With r²SCAN, we obtain for a neutral potassium vacancy (6-fold site) in tetragonal K5Te3 in I4/m (32-atom cell) a total spin moment per cell of 1 μ_B and a maximum site-projected spin moment of 0.179 μ_B.
With RPBE, we obtain for monoclinic ordered Ge0.5Si0.5O2(001) surface in P21 (7.0 Å film) (remark: doubtful: it includes the strain energy of another functional's geometry) a γ_surf of 1.33 J m⁻².
With GGA-PBEsol, we obtain for trigonal ScNi2Al3 in P-3m1 (remark: doubtful: the cell and its end members may not have kept one structure) a ΔE_mix vs. Pm-3m ScAl and Pm-3m NiAl of 75.41 meV/atom.
With r²SCAN, we obtain for a neutral oxygen vacancy (4-fold site) in tetragonal HfZr2TiO8 in I-42m (24-atom cell, from the pure elements) (remark: doubtful: it includes the strain energy of another functional's geometry) a formation enthalpy of 5.99 eV.
With r²SCAN, we obtain for CsGeCl3 in P21/m a ΔEf of -1.52 eV atom⁻¹.
Calculations on tungsten at the tantalum position in trigonal TaNbN in P3m1 (1 in 9) with r²SCAN yield a DOS within ~0.4 eV of EF of 0.424 states/eV per atom.
With GGA-PBEsol, we obtain for rhombohedral MgInAlO4(11-20) surface in R3m (8.2 Å film) a γ_surf of 1.31 J m⁻².
With GGA-PBE, we obtain for the neutral copper interstitial in B4 MgO (36-atom cell, Mg-rich) a formation enthalpy of 5.13 eV.
With GGA-PBE, we obtain for a sheet of Ga2TeSe a cell parameter a of 3.981 Å and a thickness between the outermost atoms of 4.920 Å.
Calculations on a neutral Ta vacancy in TaB in Fm-3m (32-atom cell) with GGA-PBEsol yield a DOS within ~0.4 eV of EF of 0.212 states/eV per atom.
Calculations on tetragonal YPtGa3(100) surface in I-4m2 (4.1 Å film) with GGA-PBE (remark: doubtful: it includes the strain energy of another functional's geometry) yield a γ_surf of 1.01 J m⁻².
With DFT-LDA, we obtain for a neutral germanium-on-tellurium antisite (next to 3 Sc) in trigonal Ge2Sc2Te5 in P-3m1 (36-atom cell, from the pure elements) (remark: doubtful: it includes the strain energy of another functional's geometry) a formation enthalpy of 3.20 eV.